Computed values

substitutional Al at a Si dangling-bond site back-bonded to three N atoms near the SiO₂/Si₃N₄ interface, z = 2.0 Å into amorphous Si₃N₄, with z = 0 at interface 1 by hybrid DFT (HSE06) (remark: one site in one model; a hybrid's energy for a metal is a doubtful reference; not checked against measurements) -> passivation reaction energy (negative if exothermic) exchanging atoms with fcc Al and Si (Fermi level at mid-gap of amorphous Si3N4) -0.83 eV